Simulation summary

Fe-Cr-Mo-Mn compound Fe6CrMo2Mn3 (Immm) by DFT-PBEsol → enthalpy of mixing ΔH_mix from the Fm-3m end members Fe2CrMn and Fe2MoMn 7.271 meV/atom, Hill-averaged Poisson ratio 0.332, polycrystalline P-wave velocity 6.493 km/s, transverse sound velocity vt of the polycrystalline aggregate 3.258 km/s, Debye temperature from elastic constants 481.1 K